Computed values

Within r2SCAN meta-GGA, GaN (wurtzite), Sr content 25% and Ge content 25% of cation sites (stress-free, one quasi-random Ga24Sr12Ge12N48 cell) (remark: not checked against measurements; the gap is narrow, which makes responses unsure) is found to have an electromechanical coupling coefficient k_t² of 2.1 %.